Simulation summary

## PdZrSb2, (100) film, about 8 Å thick (on the ordered crystal's own axes), with Bi for the outermost Sb
mBEEF results
E_vac − E_F: 4.3 eV